Zn2GaO2N [Cmc21], C on N's site, in equilibrium with the phases into which the crystal would decompose; r2SCAN with HSE06 band edges; defect formation energy with EF halfway between the VBM and CBM 2.85 eV
thorium nitride fluoride [R-3m], H(i), at the allowed chemical potentials that minimize its formation energy; r2SCAN with HSE06 band edges (remark: further charges may be stable); defect formation energy with EF halfway between the VBM and CBM 1.29 eV